DFT results

Within DFT (r2SCAN), rhombohedral IrIn6O12(10-11) surface (No. 148) (outermost layer InO2, subsurface In, from the bulk band edges) is found to have an IP of 6.42 eV.

Within PBE0, the complex formed by Hf-site Al and Hf-site Ta (Al_Hf–Ta_Hf) in monoclinic HZO (HfZrO4) (No. 7) (atomically ordered alloy) is found to have a binding energy Eb for Al_Hf (q = 0) + Ta_Hf (q = +1) ⇌ (Al_Hf-Ta_Hf) (q = +1) (positive means attraction) of 0.25 eV, a binding energy Eb for Al_Hf (q = -1) + Ta_Hf (q = +1) ⇌ (Al_Hf-Ta_Hf) (q = 0) (positive means attraction) of 0.39 eV, a binding energy Eb for Al_Hf (q = -1) + Ta_Hf (q = 0) ⇌ (Al_Hf-Ta_Hf) (q = -1) (positive means attraction) of 0.09 eV and a binding energy Eb for Al_Hf (q = -1) + Ta_Hf (q = -1) ⇌ (Al_Hf-Ta_Hf) (q = -2) (positive means attraction) of -0.03 eV.

Within r2SCAN with HSE06 band edges, P-site C (C_P) in cubic AlGa3P4 (No. 215) is found to have an E(-/0) - E_VBM of 0.08 eV and an E_CBM - E(-/0) of 2.22 eV.

H at an interstitial site (H_i) in hexagonal MoWSe2S2 (No. 187) was studied in hybrid DFT (HSE06), where its E(0/+) - E_VBM equals 1.21 eV and its E_CBM - E(0/+) equals 0.05 eV.

monoclinic AgLa2Si2(010) surface (No. 12) (outermost layer AgLa2Si2, subsurface AgLa2Si2) was studied in DFT (r2SCAN), where its tensile surface stress τ averaged over in-plane directions equals 0.7 N/m.

F on O's site in SrCrO4 (I41/a) (in the growth that favours it most) was studied in r2SCAN with HSE06 band edges (remark: further charges may be stable), where its formation energy in the +1 charge state with the Fermi level at the valence band maximum equals -1.22 eV and its formation energy in the 0 charge state with the Fermi level at the valence band maximum equals 1.15 eV.

Within r2SCAN+U, monoclinic NiV2O6·4H2O(001) surface (No. 15) (outermost layer H, subsurface O (out of VO2H2), O, VOH2 (out of VO2H2) and 2 O) is found to have a surface relaxation Δz of the outer H atoms (relative to the slab center, outward positive) of -0.31 Å.

rhombohedral Ge2TeSe(10-11) surface (No. 166) (outermost layer half a plane of Se, subsurface Ge, from the bulk band edges) was studied in hybrid DFT (HSE06), where its electron affinity χ equals 3.98 eV.